Calculated properties

HfO₂/SiO₂ bilayer on (001) silicon, O atom (bonded to 3 Hf at 1.99 to 2.19 Å; 2.8 Å from the defect's centre; 2.9 Å into the amorphous HfO2 from the SiO2/HfO2 interface nearest the channel's upper face) at an O vacancy (charge 0; 4.5 Å into the amorphous HfO2 from the SiO2/HfO2 interface nearest the channel's upper face) in a stack; PBEsol ΔSCF on HSE06 geometries (remark: atoms' shifts narrowly missed their lab check; one small model of the interface; a final state kept from drawing electrons into an empty level; includes this model's interface dipole); E_B(O 1s) − mean E_B(O 1s, interior of defect-free a-SiO₂ on the upper channel face): -1.43 eV; O 1s shift, initial-state part, relative to the mean line inside the defect-free amorphous SiO₂ on the upper face of the channel: -0.12 eV; final-state (screening) part of the O 1s shift relative to the mean line inside the amorphous SiO₂ on the channel's upper face without the defect: -1.31 eV
Rh(C₂H₄)(acac) + CH₃OH → RhH(C₂H₄)(CH₃O)(acac) (gas phase, oxidative addition), acac: acetylacetonate; ωB97M-V//ωB97X-D3(BJ); Eckart tunnelling factor κ at 100 °C for the highest TS: 1.9; Eckart tunnelling factor κ at 200 °C for the highest TS: 1.5; Eckart tunnelling factor κ at 300 °C for the highest TS: 1.3; Eckart tunnelling factor κ at 400 °C for the highest TS: 1.2
GaAs(110) + 4.4 H/nm² (adsorbed on the bare surface), reaction H(g) → H(surface), surface unit cell of 1.35 nm²; r2SCAN+rVV10 (remark: this method missed its lab check on metals); cumulative average reaction energy up to this coverage, starting from zero: -2.50 eV
antipolar orthorhombic (Pbca) HfO2 with Y on 6.25% of the cation sites and compensating vacancies on 1.56% of the O sites, clamped to the polar phase's (001) plane at -1% biaxial strain, in its own lowest orientation, one quasi-random Hf30Y2O63 cell; DFT (LDA) (remark: not checked against measurements); shortest lattice parameter of the pseudocubic cell: 4.943 angstrom; second-longest pseudocubic lattice parameter: 5.055 angstrom; largest pseudocubic lattice parameter: 5.142 angstrom
single Zn adatom at a close-packed step of Mo(110); transition-state theory on PBEsol with r2SCAN+rVV10's prefactor (remark: the same calculation in r2SCAN+rVV10 missed its lab check on barriers); intralayer hop rate per path on the terrace, 25 °C: 1e+08 s⁻¹; intralayer hop rate per path on the terrace, 100 °C: 7.4e+08 s⁻¹; intralayer hop rate per path on the terrace, 250 °C: 6.9e+09 s⁻¹; intralayer hop rate per path on the terrace, 400 °C: 2.4e+10 s⁻¹
p(2×2)-O/Ir(111) (0.25 ML, fcc hollow), intact adsorbed HNEt2, θ = 0.98 nm⁻²; r2SCAN on r2SCAN+rVV10 geometries; post-adsorption work function φ: 4.47 eV
HfO₂(001) (monoclinic, clean surface), ordered monolayer of the carboxylic acid C8H8O2 (R-COOH → RCOO* + H*, R = benzyl, H* on a surface anion); rev-vdW-DF2 (remark: this kind of calculation missed its lab check; at one density or more, includes a rearrangement of the surface); surface coverage giving the lowest energy per molecule, out of 2.53 and 3.79: 2.53 molecules/nm²
boron diffusion in the Rh lattice; rev-vdW-DF2 (remark: the same calculation in r2SCAN missed its lab check); E_mig (interstitial B): 2.10 eV